## Al3ZnLa (I-4m2)
MACE-MPA-0 (machine-learned potential) results
G_VRH: 38.62 GPa
Young's modulus (Voigt–Reuss–Hill average): 98.39 GPa
elastic stiffness constant C11: 122.0 GPa
elastic stiffness constant C12: 31.56 GPa
elastic stiffness constant C13: 56.84 GPa
elastic stiffness constant C33: 122.2 GPa

## Ac2SH4 (R-3m)
PET-OMat-S+D3(BJ) (machine-learned potential) results
G_VRH: 41.30 GPa
Young's modulus (Voigt–Reuss–Hill average): 104.0 GPa
elastic stiffness constant C11: 145.4 GPa
elastic stiffness constant C12: 46.61 GPa
elastic stiffness constant C13: 36.85 GPa
elastic stiffness constant C33: 119.3 GPa

## Ga2InP2As (I-4m2)
GFN1-xTB (tight binding) results
G_VRH: 32.32 GPa
Young's modulus (Voigt–Reuss–Hill average): 83.96 GPa
elastic stiffness constant C11: 116.7 GPa
elastic stiffness constant C12: 36.66 GPa
elastic stiffness constant C13: 55.25 GPa
elastic stiffness constant C33: 99.02 GPa

## InMo3 (P4/mmm)
PET-MAD-S 1.6 (machine-learned potential) results
remark: doubtful: it relaxed to a cell whose proportions differ from the given one's by over 8%
G_VRH: 60.14 GPa
Young's modulus (Voigt–Reuss–Hill average): 161.3 GPa
elastic stiffness constant C11: 246.7 GPa
elastic stiffness constant C12: 120.5 GPa
elastic stiffness constant C13: 145.9 GPa
elastic stiffness constant C33: 203.8 GPa

## Zr2Ta5NbO12 (P1)
SevenNet-0 (machine-learned potential) results
G_VRH: 41.40 GPa
Young's modulus (Voigt–Reuss–Hill average): 110.7 GPa
maximum phonon frequency at Γ (simulation cell): 633.0 cm-1
mixing energy relative to ZrNb3O6 and ZrTa3O6 in the R-3 structure: -6.607 meV per atom
Hill-averaged Poisson ratio: 0.336
aggregate compressional wave velocity V_P: 4.589 km s⁻¹

## Cu4IrRh (P4/mmm)
PET-OMAD-S (machine-learned potential) results
G_VRH: 84.99 GPa
Young's modulus (Voigt–Reuss–Hill average): 223.5 GPa
elastic stiffness constant C11: 305.4 GPa
elastic stiffness constant C12: 162.4 GPa
elastic stiffness constant C13: 161.1 GPa
elastic stiffness constant C33: 241.5 GPa

## AgKTe (P-6m2)
PET-OMAD-S (machine-learned potential) results
G_VRH: 13.76 GPa
Young's modulus (Voigt–Reuss–Hill average): 35.08 GPa
elastic stiffness constant C11: 73.93 GPa
elastic stiffness constant C12: 34.28 GPa
elastic stiffness constant C13: 7.13 GPa
elastic stiffness constant C33: 27.90 GPa

## Na3PS3 (R3m)
PBEsol results
G_VRH: 8.56 GPa
Young's modulus (Voigt–Reuss–Hill average): 22.85 GPa
elastic stiffness constant C11: 32.16 GPa
elastic stiffness constant C12: 8.39 GPa
elastic stiffness constant C13: 22.36 GPa

## Tl2ZrCl4IBr (Cm)
PBEsol results
G_VRH: 3.69 GPa
Young's modulus (Voigt–Reuss–Hill average): 10.00 GPa
maximum phonon frequency at Γ (simulation cell): 306.4 cm-1
mixing energy relative to Tl2ZrCl4Br2 and Tl2ZrCl4I2 in the C2/m structure: 1.687 meV per atom
Hill-averaged Poisson ratio: 0.356
aggregate compressional wave velocity V_P: 1.794 km s⁻¹

## VRuAs (F-43m)
PBEsol results
G_VRH: 58.02 GPa
Young's modulus (Voigt–Reuss–Hill average): 158.8 GPa
elastic stiffness constant C11: 263.3 GPa
elastic stiffness constant C12: 170.8 GPa
elastic stiffness constant C44: 67.54 GPa
Hill-averaged Poisson ratio: 0.369

## ordered Bi2AsSe0.5S1.5 (Cm)
PBEsol results
G_VRH: 21.79 GPa
Young's modulus (Voigt–Reuss–Hill average): 55.31 GPa
maximum phonon frequency at Γ (simulation cell): 265.5 cm-1
mixing energy relative to Bi2AsS2 and Bi2AsSe2 in the C2/m structure: 3.386 meV per atom
Hill-averaged Poisson ratio: 0.269
aggregate compressional wave velocity V_P: 3.010 km s⁻¹

## ZnMoS4 (P2/c)
PBEsol results
G_VRH: 14.25 GPa
Young's modulus (Voigt–Reuss–Hill average): 35.96 GPa
Hill-averaged Poisson ratio: 0.261
aggregate compressional wave velocity V_P: 3.320 km s⁻¹
polycrystalline transverse sound velocity: 1.887 km s⁻¹
Debye temperature from elastic constants: 230.0 K

## BiAgCa (F-43m)
PET-OMat-S (machine-learned potential) results
G_VRH: 22.16 GPa
Young's modulus (Voigt–Reuss–Hill average): 57.11 GPa
elastic stiffness constant C11: 66.30 GPa
elastic stiffness constant C12: 34.42 GPa
elastic stiffness constant C44: 27.63 GPa
Hill-averaged Poisson ratio: 0.289

## NiB4 (R-3m)
MACE-MPA-0 (machine-learned potential) results
G_VRH: 132.9 GPa
Young's modulus (Voigt–Reuss–Hill average): 333.2 GPa
elastic stiffness constant C11: 359.1 GPa
elastic stiffness constant C12: 118.7 GPa
elastic stiffness constant C13: 161.8 GPa
elastic stiffness constant C33: 448.7 GPa

## ordered Rb0.5Na2.5P (P3m1)
PBEsol results
G_VRH: 10.44 GPa
Young's modulus (Voigt–Reuss–Hill average): 26.16 GPa
elastic stiffness constant C11: 44.25 GPa
elastic stiffness constant C12: 18.02 GPa
elastic stiffness constant C13: 9.24 GPa
elastic stiffness constant C33: 17.76 GPa

## InTl7S4 (P3m1)
PBEsol results
remark: doubtful: it relaxed to a cell whose proportions differ from the given one's by over 8%
G_VRH: 8.32 GPa
Young's modulus (Voigt–Reuss–Hill average): 22.28 GPa
maximum phonon frequency at Γ (simulation cell): 211.1 cm-1
mixing energy relative to In2S and Tl2S in the P-3m1 structure: -1.129 meV per atom
Hill-averaged Poisson ratio: 0.339
aggregate compressional wave velocity V_P: 2.049 km s⁻¹

## Al2CaB2O7 (R32)
PBEsol results
G_VRH: 34.45 GPa
Young's modulus (Voigt–Reuss–Hill average): 92.93 GPa
elastic stiffness constant C11: 191.1 GPa
elastic stiffness constant C12: 65.07 GPa
elastic stiffness constant C13: 60.93 GPa

## GaIn2PSb2 (P3m1)
PET-OMat-S (machine-learned potential) results
G_VRH: 23.04 GPa
Young's modulus (Voigt–Reuss–Hill average): 58.83 GPa
elastic stiffness constant C11: 78.61 GPa
elastic stiffness constant C12: 28.19 GPa
elastic stiffness constant C13: 23.27 GPa
elastic stiffness constant C33: 88.71 GPa

## Lu2B2O4SeS (Cm)
SevenNet-0 (machine-learned potential) results
G_VRH: 17.18 GPa
Young's modulus (Voigt–Reuss–Hill average): 46.62 GPa
Hill-averaged Poisson ratio: 0.356
aggregate compressional wave velocity V_P: 3.948 km s⁻¹
polycrystalline transverse sound velocity: 1.864 km s⁻¹
Debye temperature from elastic constants: 236.8 K

## Pb3S2Br2 (C2/m)
PET-OMAD-S (machine-learned potential) results
G_VRH: 6.53 GPa
Young's modulus (Voigt–Reuss–Hill average): 17.30 GPa
Hill-averaged Poisson ratio: 0.324
aggregate compressional wave velocity V_P: 1.993 km s⁻¹
polycrystalline transverse sound velocity: 1.018 km s⁻¹
Debye temperature from elastic constants: 107.2 K

## NbIrSn (F-43m)
r2SCAN results
G_VRH: 78.44 GPa
Young's modulus (Voigt–Reuss–Hill average): 206.7 GPa
elastic stiffness constant C11: 285.3 GPa
elastic stiffness constant C12: 140.1 GPa
elastic stiffness constant C44: 82.57 GPa

## Ca3Cd2 (P-3m1)
PET-MAD-S 1.6 (machine-learned potential) results
G_VRH: 16.38 GPa
Young's modulus (Voigt–Reuss–Hill average): 40.99 GPa
elastic stiffness constant C11: 46.91 GPa
elastic stiffness constant C12: 18.84 GPa
elastic stiffness constant C13: 15.12 GPa
elastic stiffness constant C33: 55.46 GPa

## RbKZnO2 (I4mm)
MACE-MPA-0 (machine-learned potential) results
G_VRH: 10.61 GPa
Young's modulus (Voigt–Reuss–Hill average): 28.06 GPa
elastic stiffness constant C11: 34.63 GPa
elastic stiffness constant C12: 14.34 GPa
elastic stiffness constant C13: 19.80 GPa
elastic stiffness constant C33: 77.92 GPa

## ordered Sn0.5Ge0.5S0.5Se0.5 (R3m)
PBEsol results
remark: doubtful: it relaxed to a cell whose proportions differ from the given one's by over 8%
G_VRH: 30.54 GPa
Young's modulus (Voigt–Reuss–Hill average): 75.99 GPa
elastic stiffness constant C11: 104.6 GPa
elastic stiffness constant C12: 25.52 GPa
elastic stiffness constant C13: 34.42 GPa
elastic stiffness constant C33: 59.54 GPa

## PdRb2O2 (Immm)
PET-OMAD-S (machine-learned potential) results
G_VRH: 25.26 GPa
Young's modulus (Voigt–Reuss–Hill average): 65.97 GPa
Hill-averaged Poisson ratio: 0.306
aggregate compressional wave velocity V_P: 3.931 km s⁻¹
polycrystalline transverse sound velocity: 2.078 km s⁻¹
Debye temperature from elastic constants: 266.0 K

## ordered Al0.8Ga0.2N (R-3m)
PET-MAD-S 1.6 (machine-learned potential) results
G_VRH: 189.1 GPa
Young's modulus (Voigt–Reuss–Hill average): 450.3 GPa
elastic stiffness constant C11: 555.7 GPa
elastic stiffness constant C12: 112.3 GPa
elastic stiffness constant C13: 57.34 GPa
elastic stiffness constant C33: 615.7 GPa

## ScHfSnN (P-3m1)
PET-OMAD-S (machine-learned potential) results
G_VRH: 65.07 GPa
Young's modulus (Voigt–Reuss–Hill average): 166.4 GPa
elastic stiffness constant C11: 203.9 GPa
elastic stiffness constant C12: 74.75 GPa
elastic stiffness constant C13: 91.44 GPa
elastic stiffness constant C33: 205.3 GPa

## CNAS (Ca3Al3Si2NbO14)
PBEsol results
G_VRH: 44.16 GPa
Young's modulus (Voigt–Reuss–Hill average): 116.7 GPa
elastic stiffness constant C11: 150.1 GPa
elastic stiffness constant C12: 76.03 GPa
elastic stiffness constant C13: 77.73 GPa
elastic stiffness constant C33: 235.6 GPa

## ordered Cd0.2Mg0.8S0.4Se0.6 (Imm2)
PBEsol results
G_VRH: 15.93 GPa
Young's modulus (Voigt–Reuss–Hill average): 43.36 GPa
Hill-averaged Poisson ratio: 0.361
aggregate compressional wave velocity V_P: 4.652 km s⁻¹
polycrystalline transverse sound velocity: 2.168 km s⁻¹

## Hg3NI3 (Pm)
PBEsol results
G_VRH: 7.12 GPa
Young's modulus (Voigt–Reuss–Hill average): 19.64 GPa
Hill-averaged Poisson ratio: 0.378
aggregate compressional wave velocity V_P: 2.156 km s⁻¹
polycrystalline transverse sound velocity: 0.954 km s⁻¹
Debye temperature from elastic constants: 102.9 K

## SrTiNiAs2 (I-4m2)
PET-OMat-S (machine-learned potential) results
G_VRH: 28.47 GPa
Young's modulus (Voigt–Reuss–Hill average): 74.48 GPa
elastic stiffness constant C11: 113.2 GPa
elastic stiffness constant C12: 45.71 GPa
elastic stiffness constant C13: 46.47 GPa
elastic stiffness constant C33: 83.47 GPa

## Ir2LaB2N (I4/mmm)
SevenNet-0 (machine-learned potential) results
G_VRH: 47.56 GPa
Young's modulus (Voigt–Reuss–Hill average): 134.0 GPa
elastic stiffness constant C11: 291.5 GPa
elastic stiffness constant C12: 255.3 GPa
elastic stiffness constant C13: 195.7 GPa
elastic stiffness constant C33: 332.2 GPa